Simulation summary

We ran r2SCAN on cubic BiAuLi<sub>2</sub> [F-43m] and found that its states at the Fermi level is 0.099 per eV per atom.
We ran r2SCAN on TaCrGe [Pnma] and found that its states at the Fermi level is 0.20 per eV per atom.
We ran r2SCAN on TiTaNi4 [P4/mmm] and found that its states at the Fermi level is 0.41 per eV per atom.
When Nb3VO8 [Cm] is calculated with r2SCAN+U, the states at the Fermi level is 0.17 per eV per atom.